First-principles data

[harmonic transition-state theory on r2SCAN+rVV10//rev-vdW-DF2] dissociation of adsorbed Si2H6 into 2 adsorbed SiH3 on Ir(111) at an acac precoverage of 3.1 nm⁻², 1.61 nm² cell, acac: acetylacetonate (remark: the same calculation in rev-vdW-DF2 missed its lab check on clean surfaces' barriers; it may split as it lands; the layer has a lower arrangement that the search missed; the layer rearranges into a higher form than its reference, and a lower one may exist; the search may have missed a lower arrangement of the layer; the path may rise further; only an estimate, as no saddle converged): log10(k_1/s⁻¹), forward step, T = 200 °C = 6.4, log10(k_1/s⁻¹), forward step, T = 300 °C = 7.2, log10(k_1/s⁻¹), forward step, T = 400 °C = 7.7
[HSE06 on r2SCAN+rVV10 geometries] yttrium-doped wurtzite ZnO (8.33% of the cation sites) with 4.17% compensating cation vacancies, stress-free, one quasi-random Zn42Y4O48 cell, uniform polarization reversal through the layered hexagonal structure (remark: not checked against measurements): switching barrier E_b = 122.6 meV per formula unit
[r2SCAN+rVV10] a-Ta2O5 (4.7 OH/nm²), Si atom (in ClH2Si; bonded to 2 H and Cl, and to O of the surface) of reacted SiH2Cl2 (split into ClH2Si (on O) and Cl (on Ta)), coverage 0.79 per nm² (remark: one small patch, and a learned potential made the glass; the surface is metastable, as it has a lower form; other products may be lower): Si–H bond length = 1.48 Å, Si–Cl bond length = 2.08 Å, r(Si_ads–O_surf) = 1.61 Å, height above the topmost non-hydrogen atom of the adsorbate-free surface = 0.5 Å
[r2SCAN with half a core hole] a-Ga-Zn-O (cation ratio Ga:Zn = 1:1), O atom (neighbours Ga at 1.85 Å (which has 4 O), Ga at 1.87 Å (4 O), Zn at 2.00 Å (3 O), Zn at 2.43 Å (4 O); 3.48 Å from the defect) at an O vacancy (charge 0; the missing O was bonded to 2 Ga and 1 Zn; nearest metals Ga at 1.4 Å, Zn at 1.8 Å, Ga at 2.1 Å, Ga at 3.3 Å and Zn at 3.3 Å), 1 eV broadening, energy scale calibrated to ZnO's measured peak (remark: such values missed their lab check; a learned potential made the glass): oxygen K-edge XAS onset (0.25 Mb cross-section threshold) = 532.47 eV, centre of gravity of the oxygen K-edge X-ray absorption spectrum over 528–548 eV = 539.21 eV, energy of the sole O K-edge XANES peak = 537.8 eV
[ωB97M-V/SMD//B3LYP-D4] second transition state in the aqueous cleavage of the Si-C bond of Si(OH)3-C6H5 (a cluster model of a low-k film, as made or after a plasma) by acid hydrolysis with H3O⁺, 3 further explicit waters, etchant at 1 mol/L, direct path with no adduct; at this point: Si-O forms and Si-C breaks: Wiberg bond index (WBI) for the Si-C bond to the departing group = 0.29, IAO partial charge of the central Si = 1.91 e, charge of the departing C atom in the intrinsic atomic orbital basis = -0.37 e, forming-bond Si–O Wiberg index = 0.12
[r2SCAN ΔSCF on r2SCAN+rVV10 geometries] clean GaAs(110), N atom (in N2, which has no bond to the surface; bonded to N; one of 2 alike) of reacted N2O (split into N2 (with no bond to the surface) and O (on Ga)), coverage 0.74 per nm² (remark: not checked against measurements; other products may be lower; less sure, as electrons probably drifted into a level that the hole pulls down; a charge-transfer final state, so the main line may lie higher): BE(N 1s) − BE(N 1s, N bonded to N in N2O gas) = -2.32 eV, screening contribution to the N 1s binding energy shift vs. N bonded to N in gaseous N2O = -3.09 eV
[PBEsol] Pt in Fm-3m, #225, cobalt as a solute on the (111) face, unreconstructed, with the B step (close-packed, with a triangular microfacet), on the vicinal (332) surface with terraces 12.8 Å wide, one Co per 8.3 Å of step, with Co as an adatom on the terrace, in an fcc hollow: height h above the ideal (unrelaxed) terrace = 1.74 Å, shortest cobalt-platinum distance = 2.37 Å
[PBEsol on rescaled r2SCAN geometries] MoP in P-6m2, free-standing 0.84 nm thick (10-10) film, 6 atomic layers, unlike faces with the top one P-terminated, with 9.7 O atoms/nm² adsorbed in an ordered layer on the top face: density of states at the Fermi energy per conductor atom = 0.457 states/(eV atom)
[optB86b-vdW] single MoS2 sheet placed on a single polar sheet of CuGaP2Se6, 2×2 on 1×1 cells, the polar layer strained to fit, the polar layer's dipole towards MoS2, which lies on its side with the Cu (remark: not checked against measurements; sensitive to the choice of valence shells): interlayer binding energy = 21.95 meV/Å², vertical separation between the closest atomic planes of neighboring layers = 3.290 Å
[PBEsol on HSE06 geometries] m-HfO2, Sc_Hf-Si_Hf complex, charge 0, spin 1/2, about C1 symmetry, nucleus: Hf with 7 O at 2.03 to 2.25 Å, 2.21 Å from the atom with the most spin (remark: a lower, rearranged state exists): net unpaired spin inside the atomic Voronoi polyhedron = -0.010 electrons
[r2SCAN+rVV10//rev-vdW-DF2] dissociation of adsorbed cyclo[CH(O)CHCHCH2CHCH] into cyclo[CH(O)CHCHCHCHCH]* and H* on Rh(100) (remark: not checked against measurements): ΔE_rxn (species adsorbed separately) = -0.51 eV
[DD-PBE0 on HSE06 geometries] HfZrO4 in Pc, S on O's site, polar orthorhombic phase, Hf and Zr in alternate (001) planes, charge +3, spin 1/2, on the O site with 2 Hf and 1 Zr at a mean 2.11 Å, about C1 symmetry, nucleus: O with 1 S at 2.06 Å, 2 Hf at 2.21 to 2.35 Å and 2 Zr at 2.30 to 2.37 Å, 2.06 Å from the atom with the most spin (remark: this charge is never the stable one): isotropic part of the ¹⁷O hyperfine tensor = -86.8 MHz, A_dip(¹⁷O) (A∥ = A_iso + 2A_dip) = -48.7 MHz, electric quadrupole interaction constant eQV_zz/h of O-17 = -5.44 MHz, net unpaired spin inside the atomic Voronoi polyhedron = 0.294 electrons
[r2SCAN+rVV10] α-cristobalite SiO2(101) with 4.9 single silanols per nm², band of the Hf-O stretch of OH bonded to Hf (mixed with the motion of the slab's own bonds; the highest in wavenumber of 3 such; one mode per cell) at the reacting site before the step Hf-O-H* + TiCl4 → Hf-O-TiCl3* + HCl (earlier: HfCl4 binds at O-H and loses Cl as HCl, then H2O replaces the grafted group's Cl with OH, releasing HCl (three times)), 1.6 nm² cell (remark: not checked against measurements; less sure, as it couples to atoms that were held): infrared intensity per cell for polarization perpendicular to the surface = 77 km/mol
[r2SCAN ΔSCF on HSE06 geometries] SiO2/Si3N4, N atom (bonded to 3 Si at 1.71 to 1.78 Å; 3.2 Å from the defect's centre; 0.8 Å into the amorphous SiO2 from the interface) at an N vacancy with added Cl (charge 0; 1.9 Å into the amorphous SiO2 from the interface) in a stack (remark: atoms' shifts narrowly missed their lab check; one small model of the interface; atoms move off their sites; includes this model's interface dipole): N 1s binding energy shift relative to the average inside the defect-free amorphous Si3N4 = 1.61 eV
[rev-vdW-DF2 with spin-orbit coupling] 2L WSSe (SWSe–SeWS, AbA BcB stacking), under a vertical pressure of 1 GPa, sites lettered from the bottom, anions in capitals (remark: not checked against measurements): energy difference between the two topmost valence bands at K = 69 meV, average electrostatic potential at the top-layer atoms relative to the bottom-layer atoms = -48.0 mV
[PBEsol] polar orthorhombic (Pca21) HfO2 with La on 6.25% of the cation sites and compensating vacancies on 1.56% of the O sites, clamped to the polar phase's (001) plane at -3% biaxial strain, in its own lowest orientation, one quasi-random Hf30La2O63 cell (remark: not checked against measurements): energy relative to the polar orthorhombic Pca2_1 film = -56.1 meV per formula unit
[r2SCAN on HSE06 geometries] bixbyite In2O3 in Ia-3, #206, Hf_In-Zn_In complex, charge +1, spin 1/2, on the In site with 6 O at a mean 2.19 Å and the In site with 6 O at a mean 2.19 Å, about C1 symmetry, nucleus: In with 6 O at 2.12 to 2.34 Å, 4.77 Å from the atom with the most spin (remark: a lower, rearranged state exists): quadrupolar coupling constant C_Q of ¹¹⁵In = -113 MHz, net unpaired spin inside the atomic Voronoi polyhedron = -0.002 electrons
[r2SCAN ΔSCF] CdTe, v_Cd center, charge -2, atom: Cd with 4 Te at 2.78 to 2.88 Å, 4.5 Å from the defect (remark: such values missed their lab check, which had only other elements): ΔE_B(Cd 3d) relative to the perfect crystal = -0.61 eV, Cd 3d initial-state CLS vs. defect-free bulk = -0.61 eV, ΔE_B(Cd 3d) due to final-state effects (vs. the pristine host) = 0.00 eV
[PBEsol on HSE06 geometries] GaP, Sn_P center, charge +1, spin 1, about C3v symmetry, nucleus: P with 4 Ga at 2.32 to 2.37 Å, 3.99 Å from the atom with the most spin, mean of 3 alike (remark: the ground state is unsure): net unpaired spin inside the atomic Voronoi polyhedron = 0.025 electrons
[r2SCAN on HSE06 geometries] corundum (Al2O3), Pd_Al center, charge -1, spin 1, about C3 symmetry, nucleus: Pd with 6 O at 2.07 to 2.18 Å, part of the defect and with the most spin (remark: transition-metal guests' couplings missed their lab check; the orbital term is left out, and may be large): dipolar ¹⁰⁵Pd hyperfine coupling constant T (A∥ = A_iso + 2T) = 2.11 MHz
[r2SCAN] Ru in P63/mmc, free-standing 1.17 nm thick (10-10) film, 10 atomic layers, both faces Ru-terminated and cut 0.78 Å above the next layer, with 8.7 Cl atoms/nm² adsorbed in an ordered layer on the top face (remark: magnetic here, unlike the bulk, perhaps spuriously): Cl height above the topmost atom of the film = 1.93 Å, d_min(Cl_ads–Ru) = 2.36 Å
[ωB97M-V/SMD//B3LYP-D4 with no outer waters] [Cr(NO3)(OH)(H2O)4]⁺(aq), octahedral, quartet, ligand bound by 1 O; ligand, in any protonation state: nitrate (remark: a structure keeps a stray imaginary mode): ε_HOMO = -10.286 eV, LUMO level (possibly a diffuse orbital) = 0.157 eV, continuum solvation energy = -415.1 kJ/mol, molecular dipole moment referenced to the center of mass = 18.33 D
[ωB97M-V/SMD//B3LYP-D4] aqueous-phase scission of the silicon–nitrogen bond in SiF3-N(CH3)2 (a molecular model for SiCN) by H3PO4, 3 further explicit waters, etchant at 1 mol/L, associative path (remark: this method missed its lab check): ΔG of the product complex vs. separated reactants (25 °C) = -101.8 kJ/mol
[HISS] dangling bond on a Si atom back-bonded to three Si atoms, with Br added, near the interface between HfO2 and Si(001), 0.6 Å into the Si from interface 1, the upper (001) face of Si against HfO2 (remark: one site in one model; the site was built around H, so may be tight; a lower structure may be missing; not checked against measurements): E_bind of Br (isolated-atom reference, positive = stable against loss of the atom), same charge 0 with and without the atom = 2.23 eV, binding energy E_b with respect to a free Br atom (E_F at Si mid-gap, E_b > 0 if bound) = 2.23 eV, E_b vs. free Br atom (E_F = E_C of Si, positive if bound) = 2.01 eV
[HISS + transition-state theory with r2SCAN prefactors] O-site vacancy in a low-density amorphous InGaZnO4 model (5.53 g/cm³), 168-atom sample no. 3 (remark: a learned potential made the glass; not checked against measurements; corrected for the glass's own relaxation): log10 of the Arrhenius prefactor of the diffusivity in cm²/s for charge +2 between 100 and 400 °C = 0.5
[r2SCAN+rVV10] substitutional defect N_S in an unsupported 1T-SnS2 sheet one monolayer thick (remark: such values missed their lab check): transition level ε(2+/0) measured from the VBM = -0.13 eV, transition level ε(2+/0) measured down from the CBM = 2.08 eV, ε(+2/0) − E_vac = -7.24 eV
[r2SCAN] monoclinic ZrO2, Bi_Zr center, net spin 1 μB at charge 0 and 0 μB at charge -1 (remark: one charge is never the lowest (negative U); such values missed their lab check): free-to-bound emission linewidth at 0 K (electron capture in charge state 0) = 0.55 eV
[r2SCAN] amorphous 2:3:1 indium-gallium-zinc oxide, O atom (bonded to 2 Ga and 1 Zn at 1.87 to 2.00 Å), defect-free, quenched sample 8 (remark: such values missed their lab check; a learned potential made the glass): C_Q(¹⁷O) = 5.96 MHz, EFG asymmetry parameter η = 0.58
[HSE06] interstitial C near the interface of SiO2 on the polar faces of 4H-SiC (model 3), 5.4 Å into the 4H-SiC from interface 2, the C face, (000-1), of 4H-SiC against SiO2, bonded to 1 C + 2 Si at charge +2, bonded to 4 Si at charge -2 (remark: one site in one model; this method missed its lab check; includes rebonding): vertical 0-to--1 level measured from the valence band maximum of 4H-SiC = 3.21 eV, Franck-Condon shift in the final state of the 0 → -1 charge transition = 0.54 eV, vertical -1-to-0 level measured from the valence band maximum of 4H-SiC = 1.87 eV, Franck-Condon shift in the final state of the -1 → 0 charge transition = 0.79 eV, mass-weighted distortion ΔQ (0/-1) = 2.1 amu^½ Å
[ωB97M-V//ωB97X-D3(BJ)] gas-phase ligand exchange Nb((CH3)3CN)(N(CH3)2)3 + Al(CH3)2Cl → Nb((CH3)3CN)(N(CH3)2)2Cl + Al(N(CH3)2)(CH3)2 (remark: not checked against measurements): enthalpy change of the reaction at 298 K = -24.6 kJ/mol, reaction Gibbs free energy (T = 100 °C, p = 1 bar) = -24.6 kJ/mol, reaction Gibbs free energy (T = 200 °C, p = 1 bar) = -24.7 kJ/mol, reaction Gibbs free energy (T = 300 °C, p = 1 bar) = -24.8 kJ/mol, reaction Gibbs free energy (T = 400 °C, p = 1 bar) = -25.0 kJ/mol
[PBEsol on HSE06 geometries] wurtzite AlN in P63mc, O on N's site next to Zn on Al's site, charge +1, spin 1/2, about Cs symmetry, nucleus: Al with 4 N at 1.87 to 1.91 Å, 1.91 Å from the atom with the most spin (remark: the isotropic part lacks core polarization): ²⁷Al isotropic hyperfine coupling constant = -11.4 MHz, ²⁷Al anisotropic hyperfine constant b (A∥ = a + 2b) = 0.81 MHz
[r2SCAN] amorphous In-Ga-Zn oxide (In:Ga:Zn = 4:2:3), O atom (bonded to 2 In and 1 Ga; 3.09 Å from the defect) at an O vacancy holding one H (charge -1; as H on metal; the missing O was bonded to 1 In, 1 Ga and 1 Zn; nearest metals Ga at 1.8 Å, Zn at 2.5 Å, In at 2.6 Å, Zn at 3.0 Å and In at 3.5 Å) (remark: such values missed their lab check; a learned potential made the glass; it may ionize in a larger cell; metals trap two of the electrons, and in HSE06 such forms are almost never as stable as charge +1): C_Q(¹⁷O) = 4.72 MHz, EFG asymmetry parameter η = 0.03